PBE predicts that HfNb3O8 (Pmmm) has a ΔHf of -2.8 eV per atom. SCAN gives calcium iron arsenide (I4/mmm) (with the lattice vectors of BaFe₂As₂) a magnetization M of 1.2 μB per atom. PBE predicts that B2 RuTi (Pm3̄m) (under uniaxial strain of +3% in the [001] direction, other dimensions fixed) has a density of states within about 0.2 eV of the Fermi energy of 0.277 states/eV per atom, a ⟨vF⟩ of 6.054 10⁵ m/s, an E_strained − E_unstrained of 13.94 meV atom⁻¹ and a σ (uniaxial, tension positive) of 10.76 GPa. PBE+D3(BJ) gives indium(II) sulfide (P6̄m2) (+3% biaxial strain in (0001), no Poisson relaxation) an E_strained − E_unstrained of 12.41 meV atom⁻¹ and an average in-plane stress (tensile positive) of 2.720 GPa. PBE+U gives Eu5Ni2B6 (R-3m) a cell length a of 5.505 Å and a lattice constant c of 25.77 Å. PBE gives barium lead tin oxide (Ba₂PbSnO₆) (Fm3̄m) a ΔHf of -1.9 eV per atom. LDA predicts that intermetallic Nb₂V₂WMo (C2/m) has a density of states within about 0.2 eV of the Fermi energy of 0.507 states/eV per atom. rigid-ion Morse (force field) predicts that magnesium zinc oxide (MgZn₂O₃) (Imm2) ((001) plane strained biaxially by -1.6%) has an E_strained − E_unstrained of 1.481 meV atom⁻¹ and an average in-plane stress (tensile positive) of -1.321 GPa.